First-principles data

- Sc4CoAu2Ga [R-3m]: MACE-MPA-0 (machine-learned potential) bulk modulus B 85 GPa
- MoO2 [Pa-3]: PBEsol bulk modulus B 266 GPa